## disilver dichromate (space group P-1, no. 2)
DFT-r2SCAN results
total magnetic moment per atom: 0.00 μB/atom

## ZnAlAsS (space group Pca2_1, no. 29)
DFT-r2SCAN results
total magnetic moment per atom: 0.00 μB/atom

## ZnSnNb2O8 (space group C2/c)
DFT-r2SCAN results
total magnetic moment per atom: 0.00 μB/atom

## CuV5O12 (space group C2/m, no. 12)
r²SCAN+U results
total magnetic moment per atom: 0.22 μB/atom

## BaPd2P4 (space group I4/mmm, no. 139)
DFT-r2SCAN results
total magnetic moment per atom: 0.00 μB/atom

## SrLuCuS3 (space group Cmcm, no. 63)
DFT-HSE06 results
total magnetic moment per atom: 0.00 μB/atom

## Be2GeSiN4 (space group I-4, no. 82)
r²SCAN+rVV10 results
total magnetic moment per atom: 0.00 μB/atom

## Sr16ZnCr7Sb8O48 (space group I4/m, no. 87)
r²SCAN+U results
remark: the magnetic order is undecided
total magnetic moment per atom: 0.25 μB/atom

## Pb8In15GaO40 (space group Cm, no. 8)
DFT-r2SCAN results
total magnetic moment per atom: 0.00 μB/atom

## Ti3Zn2N (space group P4_132, no. 213)
r²SCAN+rVV10 results
total magnetic moment per atom: 0.36 μB/atom

## ZrTiO4 (space group P2/c)
DFT-HSE06 results
total magnetic moment per atom: 0.00 μB/atom

## LaGaTeO6 (space group P312, no. 149)
DFT-r2SCAN results
total magnetic moment per atom: 0.00 μB/atom